First-principles data

We ran r²SCAN+rVV10 on BiAlO3 (R-3) and found that its computed band gap is 3.3 eV.
When ZrCuSn (P63/mmc) is calculated with DFT (r2SCAN), the density is 8.13 g/cm³, the energy above competing phases is 19 meV/atom, the cohesive energy is 4.68 eV/atom and the states at Fermi level is 0.33 per eV per atom.
When Ta5V16S40 (P2/m) is calculated with DFT (r2SCAN), the volume is 19 Å³ per atom.
We ran DFT (r2SCAN) on Zr2MnSb3 (P-4m2) and found that its formation energy is -0.5 eV per atom.
We ran DFT (r2SCAN) on Co3Rh2Pd4 (Cmcm) and found that its density is 10.95 g/cm³, its cohesive energy is 4.57 eV/atom and its states at Fermi level is 0.763 per eV per atom.
When MnTiO4 (P2/c) (element: O) is calculated with r²SCAN+U, the energy of a vacancy of O in a face is 1.12 eV.
We ran DFT (r2SCAN) on Ta2ReFeAl2 (Cmcm) and found that its volume is 15 Å³ per atom.
When ScPtAl (P63/mmc) is calculated with DFT (r2SCAN), the magnetic moment is 0.0 μB per atom.